| Formula | Symmetry | Case | Method | Lowest optical phonon frequency at Γ (imaginary shown as negative) [cm^-1] |
|---|---|---|---|---|
| WO$_3$ | P$\bar{4}$2$_1$m, No. 113 | - | HISS | 24.09 |
| ScCuSi | P63/mmc | +0.8% biaxial strain in the (0001) plane | r²SCAN | -158.1 |